HSE06 gives the (110) surface of CsCl-type RbI (space group Pm-3m) (18.5 Å film) an ionization potential (IP) of 5.63 eV. When RbI (Fm-3m) is measured, the ionisation energy is 7.12 eV (photoelectric threshold). LDA gives a two-dimensional (2D) nanosheet of BiNbS2Se2 (space group Pm, no. 6) (1 layer thick) an ionization potential (IP) of 5.75 eV. HSE06@PBE gives the (110) surface plane of β-carborundum (film thickness: 6.2 Å, termination: H) an ionization potential (IP) of 5.77 eV. r²SCAN gives the (100) surface plane of lanthanum orthotantalate (space group I-4m2, no. 119) (thickness t = 4.0 Å) an ionization potential (IP) of 6.83 eV. r²SCAN predicts that the (11-20) surface plane of Si2CGe (space group P3m1, no. 156) (thickness t = 8.6 Å) has an ionization potential (IP) of 4.80 eV. PW91 gives a sheet of Bi2Sb2Te5Se (remark: doubtful) an ionization potential (IP) of 4.94 eV. GGA-PBE gives the (0001) surface plane of GaAlO3 (space group R-3, no. 148) (thickness t = 8.8 Å) an ionization potential (IP) of 6.59 eV. GGA-PBEsol gives the (11-20) surface plane of MgTiNi2Bi2 (space group R3m, no. 160) (thickness t = 4.3 Å) an ionization potential (IP) of 4.17 eV. GGA-PBE gives the (100) surface of In3P2Sb (space group I-4m2) (8.6 Å film) an ionization potential (IP) of 4.74 eV. RPBE gives the (010) surface plane of YScN2 (space group C2/m, no. 12) (thickness t = 8.3 Å) an ionization potential (IP) of 2.30 eV. r2SCAN+D3(BJ) predicts that a sheet of Ge2AsP (space group Cm) (2 layers) (remark: doubtful) has an ionization potential (IP) of 5.09 eV. HSE06 predicts that the (100) surface plane of magnesium metagermanate (space group C2/m, no. 12) (thickness t = 6.2 Å) has an ionization potential (IP) of 9.20 eV. HSE06@PBE predicts that the (11-20) surface plane of wurtzite SiGe (film thickness: 11.9 Å, termination: H) has an ionization potential (IP) of 4.79 eV. GGA-PBE predicts that the (110) surface plane of 3C-aluminium nitride (thickness t = 18.6 Å) has an ionization potential (IP) of 5.66 eV. Experimentally, AlN (P63mc) has an ionisation energy of 9.5 eV (air-exposed epitaxial film, unchanged after sputter and anneal, synchrotron ARUPS). LDA predicts that the (100) surface plane of GeSiO4 (space group P-421m, no. 113) (thickness t = 6.5 Å) has an ionization potential (IP) of 8.87 eV. GGA-PBEsol predicts that the (11-20) surface plane of Ga3AlPAs3 (space group R3m, no. 160) (thickness t = 7.9 Å) has an ionization potential (IP) of 5.16 eV.